β-(InxGa1−x)2O3 (x = 0.125)/β-AlxIn1−xGaO3 (x = 0.5) heterojunction, pseudomorphic on β-Al0.5In0.5GaO3(001) | a dielectric-dependent hybrid + SOC (remark: this method failed a lab check: barrier for holes) | valence-band edge of β-In0.25Ga1.75O3 above that of β-Al0.5In0.5GaO3 -0.171 eV
InP/Hg0.0625Cd0.9375S on InP(110) | HSE06 + SOC | valence-band edge of InP above that of Hg0.0625Cd0.9375S 0.832 eV | theoretical band gap Eg of InP 1.38 eV | theoretical band gap Eg of Hg0.0625Cd0.9375S 1.96 eV
β-(AlxGa1−x)2O3 (x = 0.75)/β-(AlxGa1−x)2O3 (x = 0.25) heterojunction, pseudomorphic on β-Al1.5Ga0.5O3(−201) | a dielectric-dependent hybrid + SOC (remark: this method failed a lab check: barrier for holes) | valence-band edge of β-Al1.5Ga0.5O3 above that of β-Al0.5Ga1.5O3 -0.337 eV
β-AlGaO3/β-Al1.5Ga0.5O3 on β-Al0.75Ga1.25O3(−201) | a dielectric-dependent hybrid + SOC (remark: this method failed a lab check: barrier for holes) | valence-band edge of β-AlGaO3 above that of β-Al1.5Ga0.5O3 0.199 eV